DFT results

formula, space group, method, ΔHf [eV/atom]
LaScZn2, "P4/mmm, no. 123", DFT (r2SCAN), -0.34
Ba2Ag2F7, C2/m, DFT (r2SCAN), -2.75
TiMoRe, Cmcm, DFT (r2SCAN), -0.37
FrNiBr3, P63/mmc, r2SCAN+U+rVV10, -1.25
ScNi9In2, "R-3m, no. 166", DFT (r2SCAN), -0.17
Rb2WCl2F4, "C2/m, no. 12", r2SCAN+U, -2.55
Dy3FeGaSe7, "P6_3, no. 173", DFT (r2SCAN), -1.55
YIrSi, "P4/nmm, no. 129", DFT (r2SCAN), -1.07
Sr2InTeS5, Cmc21, r2SCAN+rVV10, -1.27
FeSn(PO4)2, P21/m, r2SCAN+U, -2.21
CaIn3, "P6_3/mmc, no. 194", DFT (r2SCAN), -0.40
dichromium phosphide (Cr2P), "P-62m, no. 189", DFT (r2SCAN), -0.41
Pb3GeBr8, "R-3m, no. 166", r2SCAN+rVV10, -0.88
CsIn2PuI6, "P1, no. 1", r2SCAN+U, -1.15
CaPdNpO6, "P-31c, no. 163", DFT (r2SCAN), -2.29
BaZn2Al4, "Cmmm, no. 65", DFT (r2SCAN), -0.18
Bi9I2, P21/m, r2SCAN+rVV10, -0.11
Mo3IrB3, "Cmcm, no. 63", DFT (r2SCAN), -0.44
Cs2TiI6, Fm-3m, r2SCAN+rVV10, -1.33
SrN2Br2, C2/m, r2SCAN+rVV10, -1.42
Rb2SrThS4, "P2/m, no. 10", r2SCAN+rVV10, -2.09
Na2CuSb2, C2/m, r2SCAN+rVV10, -0.32
NaCuP2O7, "Cc, no. 9", DFT (r2SCAN), -1.95
Cu2U3Se7, "P6_3, no. 173", DFT (r2SCAN), -1.25